Simulation summary

With HSE, we obtain for the (100) surface of YTaO4 (Pmn21) (3.5 Å film) an ionization energy of 6.88 eV.